Compound & Functional & Average volume per atom [Å³/atom] \\
\hline
spinel Ho$_{2}$MgSe$_{4}$ & r2SCAN+rVV10 & 27.3 \\